Q: What does hybrid DFT (HSE06) give for tetragonal In2OTe2 [I4_1md, tetragonal]?
A: The electron band mass is 0.20 m0.

Q: What does hybrid DFT (HSE06) give for tetragonal YFe2Ga2C [P4/mmm, tetragonal]?
A: The lowest optical-branch frequency at the BZ center (negative for an imaginary mode) is 132.0 1/cm.

Q: What does hybrid DFT (HSE06) give for trigonal Pt2CuAl6 [P-3m1, trigonal]?
A: The density of electronic states g(E) within roughly 0.2 eV on either side of the Fermi level is 0.286 states/eV per atom.

Task: estimate the hybrid DFT (HSE06) result for A15 W (uniaxial strain ε = +1% along [110]).
Answer: computed band-gap energy 0.00 eV
Experimentally, unstrained W (β, Pm-3n) has a band gap of 0 eV (a metal, no gap).

Q: What does GW (G0W0 from PBEsol) give for monoclinic Li3BrICl [Cc, monoclinic]?
A: The computed band-gap energy is 6.47 eV.

Task: estimate the DFT-LDA result for monoclinic Pb2Sn2SeSTe2 [P2/m, monoclinic] (remark: doubtful: it includes the strain energy of another functional's geometry).
Answer: energy of mixing ΔE_mix (reference states: PbSnSeTe and PbSnSTe, both in space group P2/m) 5.874 meV per atom

Task: estimate the r²SCAN+SOC result for monoclinic Ca4PAsBr2 [P2/m, monoclinic].
Answer: average volume per atom 27.7 Å³ per atom

Task: estimate the MACE-MPA-0 (machine-learned potential) result for tetragonal HfZrTa2Ge2 [I4mm, tetragonal] (under uniaxial strain of +1% in the [110] direction, other dimensions fixed).
Answer: E(ε) − E(0) 1.892 meV per atom and applied uniaxial stress (σ > 0 for tension) 3.202 GPa

Task: estimate the DFT (PBEsol) result for Ni2Al3 [P63/mmc].
Answer: lowest optical-branch frequency at the BZ center (negative for an imaginary mode) 86.86 1/cm

Task: estimate the DFT (r2SCAN) result for rhombohedral ScV3O6 [R3, rhombohedral].
Answer: average volume per atom 10.4 Å³ per atom

Task: estimate the BEEF-vdW result for monoclinic Cd2SnHgS2Te2 [Cm, monoclinic].
Answer: computed band-gap energy 0.00 eV

Q: What does rVV10 give for monoclinic Hf2TiSe6 [C2/m, monoclinic]?
A: The average volume per atom is 24.7 Å³ per atom.

Task: estimate the DFT (PBEsol) result for Na2CoO2 [R-3m].
Answer: lowest optical-branch frequency at the BZ center (negative for an imaginary mode) 105.6 1/cm

Q: What does DFT (PBEsol) give for rhombohedral Cu2AgB [R3m, rhombohedral]?
A: The lowest optical-branch frequency at the BZ center (negative for an imaginary mode) is 69.06 1/cm.

Task: estimate the DFT (r2SCAN) result for tetragonal CaLa2YRu [P4/mmm, tetragonal].
Answer: average volume per atom 34.9 Å³ per atom

Task: estimate the mTASK result for K3F2Cl [Immm].
Answer: computed band-gap energy 10.80 eV

Q: What does MS1 give for tetragonal FrTl2TaO4 [I-42m, tetragonal]?
A: The reciprocal of the direction-averaged inverse hole effective mass is 0.837 m0.

Q: What does PET-OMAD-S (machine-learned potential) give for Sn3Si5GeC3 [Cm] (-1.5% biaxial strain in the (001) plane)?
A: The E(ε) − E(0) is 5.795 meV per atom and the mean in-plane normal stress in the tension-positive convention is -3.456 GPa.

Task: estimate the DFT (PBEsol) result for trigonal W3MoAl2C2 [P3m1, trigonal] (constrained to the Nb3MoAl2C2 lattice) (remark: doubtful).
Answer: c-axis resistivity due to electron-phonon scattering at room temperature 105.9 micro-ohm cm

Q: What does PET-OMat-S (machine-learned potential) give for tetragonal LaZr2Ga2 [I4/mmm, tetragonal]?
A: The average volume per atom is 23.8 Å³ per atom.

Task: estimate the PET-OMAD-S (machine-learned potential) result for tetragonal Mg3CdCu2 [P4/mmm, tetragonal].
Answer: average volume per atom 16.8 Å³ per atom

Q: What does hybrid DFT (HSE06) give for orthorhombic BaCaIr2Ge6 [Amm2, orthorhombic] (at 12 gigapascals)?
A: The density of electronic states g(E) within roughly 0.2 eV on either side of the Fermi level is 0.288 states/eV per atom.

Task: estimate the DFT (PBEsol) result for monoclinic BiSO3F [P2_1/m, monoclinic].
Answer: average volume per atom 17.4 Å³ per atom

Q: What does r²SCAN+D3(BJ) give for monoclinic AgZnAlSe3 [Cm, monoclinic]?
A: The average volume per atom is 23.6 Å³ per atom.